DFT results

formula  case  method  remark  reaction energy per molecule (from the uncoated surface and the gas, negative if favourable) [eV]
bare Ir(111)  ordered monolayer of the alkyne C6H10 (R-C≡CH → RCC* + ½ H2, R = butyl), 3.93 molecules per nm², 1 per cell  BEEF-vdW on rev-vdW-DF2 geometries  not checked against measurements; a thicker slab probably binds a little more strongly  -1.43